[r²SCAN] N dangling bond (backed by three Ga) near the interface of SiO2 on the polar faces of Al0.25Ga0.75N, 0.9 Å into the Al0.25Ga0.75N from interface 2, the N face, (000-1), of Al0.25Ga0.75N against SiO2, total charge +1, reaction: N-H + H on an anion → bare N + H2 (remark: one path at one site in one model; a lower spin state wasn't relaxed; not checked against measurements): ΔE of the transition state vs. lone neutral DB, free H2 and one hole at E_VBM(Al0.25Ga0.75N) = 0.62 eV
[r²SCAN] near-interface N dangling bond in Al2O3/Al0.25Ga0.75N(0001) with two N-Ga back bonds and one N-Al back bond, 1.1 Å into the Al0.25Ga0.75N from interface 2, the N face, (000-1), of Al0.25Ga0.75N against Al2O3, total charge +1, reaction: among the atoms of N-H + H on an anion, a step that breaks N-H and O-H and forms N-H and O-H (remark: one path at one site in one model; a more direct path may be much lower; more than one step, with one saddle converged; not checked against measurements): ΔE of the transition state vs. lone neutral DB, free H2 and one hole at E_VBM(Al0.25Ga0.75N) = -2.28 eV